At the r²SCAN, of the electrons alone level, ZrIrSb in F-43m shows an optical index n of 3.831 and a birefringence δ of 0.000.

According to r²SCAN, of the electrons alone, at long wavelengths, TiMoRu2As2 in R3m has an optical index n of 4.986 and a birefringence δ of 0.225.

At the r²SCAN, of the electrons alone, at long wavelengths level, BiLaS3 in Pnma shows an optical index n of 2.991 and a birefringence δ of 0.236.

According to r²SCAN, of the electrons alone, at long wavelengths, xenotime YPO4 in I41/amd has an optical index n of 1.765 and a birefringence δ of 0.101. Measurements on it find a refractive index of 1.72 and a size of the birefringence of 0.095 (xenotime, at 589 nm).